Calculated properties

At the PBEsol level, Mn substituting for Sc at the Σ11 (113)[1-10] symmetric tilt grain boundary of L1₂ Al3Sc (GB solute coverage = 0.9 atoms nm⁻²) (remark: not checked against measurements) shows an E_seg at the most stable site vs. the same site type in bulk Al3Sc (negative if bound) of -0.67 eV.